Q: What does r2SCAN+rVV10 give for PdAsSe4 (P2/m)?
A: The interband ε2 at 3 eV is 17 and the interband ε2 at 5 eV is 7.8.

Task: estimate the r²SCAN result for Ca2Ir4ZnP3 (P-4m2).
Answer: interband ε2 at 3 eV 12 and interband ε2 at 5 eV 7.9

Q: What does r²SCAN give for Cu2ZrGe (Cmcm)?
A: The interband ε2 at 0.5 eV is 18, the interband ε2 at 0.75 eV is 26, the interband ε2 at 1 eV is 31, the interband ε2 at 1.25 eV is 25, the interband ε2 at 1.5 eV is 27 and the interband ε2 at 2 eV is 23.

Q: What does r²SCAN give for Ca5Ga2Al3Sn (P-6m2)?
A: The interband ε2 at 3 eV is 13 and the interband ε2 at 5 eV is 6.3.

Task: estimate the r²SCAN result for LaRuSn2 (P21/m).
Answer: interband ε2 at 0.5 eV 23, interband ε2 at 0.75 eV 23, interband ε2 at 1 eV 29, interband ε2 at 1.25 eV 24, interband ε2 at 1.5 eV 17 and interband ε2 at 2 eV 17

Task: estimate the r²SCAN result for EuMo2Ge2N (P4/mmm).
Answer: interband ε2 at 0.5 eV 47, interband ε2 at 0.75 eV 31, interband ε2 at 1 eV 26, interband ε2 at 1.25 eV 21, interband ε2 at 1.5 eV 18 and interband ε2 at 2 eV 22

Q: What does r²SCAN give for LaRu2CP (Cmcm)?
A: The interband ε2 at 3 eV is 15 and the interband ε2 at 5 eV is 8.1.

Task: estimate the r²SCAN result for Ti3Nb2Mo (P21/m).
Answer: interband ε2 at 0.5 eV 154, interband ε2 at 0.75 eV 88, interband ε2 at 1 eV 59, interband ε2 at 1.25 eV 42, interband ε2 at 1.5 eV 28 and interband ε2 at 2 eV 18

Task: estimate the r²SCAN result for Pd4CuAl (C2/m).
Answer: interband ε2 at 0.5 eV 43, interband ε2 at 0.75 eV 27, interband ε2 at 1 eV 27, interband ε2 at 1.25 eV 26, interband ε2 at 1.5 eV 22 and interband ε2 at 2 eV 16

Q: What does r²SCAN give for FeCoPdPt (I-4m2)?
A: The interband ε2 at 0.5 eV is 31, the interband ε2 at 0.75 eV is 18, the interband ε2 at 1 eV is 22, the interband ε2 at 1.25 eV is 31, the interband ε2 at 1.5 eV is 36 and the interband ε2 at 2 eV is 32.

Task: estimate the r²SCAN result for Sc2AuSi (Amm2).
Answer: interband ε2 at 0.5 eV 33, interband ε2 at 0.75 eV 23, interband ε2 at 1 eV 29, interband ε2 at 1.25 eV 23, interband ε2 at 1.5 eV 27 and interband ε2 at 2 eV 22

Task: estimate the r²SCAN result for Mg4Cu5Zn (P4/mmm).
Answer: interband ε2 at 0.5 eV 45, interband ε2 at 0.75 eV 23, interband ε2 at 1 eV 11, interband ε2 at 1.25 eV 8.7, interband ε2 at 1.5 eV 9.9 and interband ε2 at 2 eV 18